Computed values

* Cu2GeTeSe2 (space group Imm2), (011) face: r2SCAN E_surf 0.37 J/m^2
* YCoSi2 (space group Cmcm): revTPSS net magnetic moment μ 0.00 μ_B/atom
* Cu2V3O6 (space group P-1): r2SCAN+U elastic shear modulus 38 GPa, E-modulus 104 GPa
* LiCo(PO4)(OH) (space group P-1): r2SCAN+U K0 118 GPa
* FePd2Se2 (space group Ibam), double counting: fixed, bands: pbesol, kelvin: 600: PBEsol+DMFT at 600 K with a fixed double counting, paramagnetic band gap of the paramagnetic state from DMFT 0.0 eV, mass renormalisation factor within DMFT 1.75, Sommerfeld coefficient γ per formula unit from DMFT 9.9 mJ/(mol K²), largest long-lived local moment along one axis in paramagnetic DMFT 0.71 Bohr magnetons, largest equal-time local moment ⟨m_z²⟩^(1/2) from dynamical mean-field theory (DMFT) 1.94 Bohr magnetons
* Zr2VSi (space group C2/m): r2SCAN calculated density 5.98 g/cm^3, energy relative to the most stable decomposition products 42 meV per atom, cohesive energy Ec 5.76 eV atom⁻¹, total density of states (TDOS) at EF 0.59 per eV per atom
* Mg7Mn4AlH24 (space group P-42m), double counting: fixed, bands: r2scan, kelvin: 600: r2SCAN+DMFT at 600 K with a fixed double counting, paramagnetic band gap of the paramagnetic state from DMFT 0.0 eV, largest long-lived local moment along one axis in paramagnetic DMFT 0.68 Bohr magnetons, largest equal-time local moment ⟨m_z²⟩^(1/2) from dynamical mean-field theory (DMFT) 1.63 Bohr magnetons
* Mo9O26 (space group P2/c): r2SCAN+U net moment per magnetic atom from an unconstrained noncollinear calculation 0.00 Bohr magnetons
* Y3MnO6 (space group P2_1/c): r2SCAN+U atomic volume 12.7 Å^3/atom
* Nb2Fe (space group Cmmm): r2SCAN elastic shear modulus 52 GPa, E-modulus 141 GPa
* In2Ga3N5 (space group Cmc21): r2SCAN calculated density 6.55 g/cm^3, energy relative to the most stable decomposition products 20 meV per atom, cohesive energy Ec 4.14 eV atom⁻¹
* strontium carbonate (space group Cmcm): r2SCAN computed smallest valence-to-conduction band separation at the same k-point 4.44 eV
* LaSc2Ge3 (space group P-1): r2SCAN calculated density 5.63 g/cm^3, energy relative to the most stable decomposition products 26 meV per atom, cohesive energy Ec 4.83 eV atom⁻¹, total density of states (TDOS) at EF 0.46 per eV per atom
* Na2BaMgI6 (space group R3): HSE06 computed smallest valence-to-conduction band separation at the same k-point 4.51 eV, bandgap calculated with spin–orbit coupling (SOC) 4.18 eV
* MnSnVO6 (space group P2/c): r2SCAN+U+rVV10 (remark: the magnetic order is undecided) net magnetic moment μ 0.44 μ_B/atom
* Cr5O12 (space group R-3c): r2SCAN+U atomic volume 15.0 Å^3/atom
* RuWO4 (space group P2_1): r2SCAN net magnetic moment μ 0.00 μ_B/atom
* Hf3WN6 (space group P1), spin polarization neglected: r2SCAN computed band-gap energy 1.90 eV
* La2ZnNiS6 (space group Pc): r2SCAN+rVV10 (remark: the magnetic order is undecided) net magnetic moment μ 0.00 μ_B/atom
* ScV2O6 (space group Cm): r2SCAN+U calculated density 3.35 g/cm^3, energy relative to the most stable decomposition products 56 meV per atom
* orthorhombic chromium monoboride: r2SCAN calculated density 6.31 g/cm^3, cohesive energy Ec 5.26 eV atom⁻¹, total density of states (TDOS) at EF 0.53 per eV per atom [measured: density 6.15 g/cm³]
* Tc4Os3Al (space group C2/m), spin polarization neglected: r2SCAN E_form -0.11 eV atom⁻¹
* Ta4FeSi (space group P4/mcc): r2SCAN net magnetic moment μ 0.00 μ_B/atom
* ZrCo2Ag (space group Fm-3m): r2SCAN net magnetic moment μ 0.00 μ_B/atom